DFT results

formula	space group	system	method	remark	result
BiSb	R3m	(11-20) face, film thickness 11.1 Å	DFT-PBEsol	-	average nearest-neighbour interatomic distance 2.908 angstrom; extent of the slab's atomic coordinates along the surface normal 8.624 angstrom; shortest interatomic contact 2.815 angstrom
alpha-PtO2	P-3m1	sheet, 4 layers	r²SCAN+D3(BJ)	-	me* 0.91 mₑ
GeAsSe	-	two-dimensional crystal	DFT-PBE	-	electron affinity 3.7 eV
PtBiTe	P2_13	(0 0 1) face, film thickness 13.5 Å	DFT-PBEsol	-	work function Φ 4.3 eV
Cs3KAg2SbBi	Pm	-	r²SCAN+rVV10	-	me* 0.24 mₑ
ordered W0.6Mo0.4N	Cm	neutral molybdenum vacancy (site 1 of 2), 30-atom supercell, referenced to the pure elements	DFT-PBEsol	-	formation energy -1.1 eV
CrMnSe2	P-3m1	-	DFT-PBE	not the ground state	frequency of the lowest Γ-point optical mode (negative values denote imaginary frequencies) 137.8 cm⁻¹
AuCu	P-6m2	(11-20) surface, 7.1 Å film	DFT-PBE	-	density of states N(E) averaged over approximately EF ± 0.2 eV 0.336 states/eV per atom
WMoO6	Amm2	sheet, 2 layers	revPBE	doubtful	work function Φ 7.8 eV
HfSnS2Se2	Pm	two-dimensional crystal, 2 ML	PBE+D3(BJ)	-	cleavage energy Ecl 0.4 J m-2
tetragonal MoB	-	(1 1 0) face, film thickness 6.6 Å	SevenNet-0 (machine-learned potential)	-	γ_surf 2.2 J m-2
Au2Bi	Fd-3m	neutral gold vacancy, supercell of 24 atoms, under gold-rich conditions	DFT-PBEsol	-	formation energy 0.8 eV